Calculated properties

Within LDA, Cd₂Sc₃InO₈ (R3̄m, #166) is found to have a mixing energy relative to CdIn₂O₄ and CdSc₂O₄ in the Fd3̄m structure of 21.05 meV per atom.
Within HSE06, CdScInO₄ (Imma, #74) (remark: doubtful: it includes the strain energy of another functional's geometry) is found to have a mixing energy relative to CdIn₂O₄ and CdSc₂O₄ in the Fd3̄m structure of 20.66 meV per atom.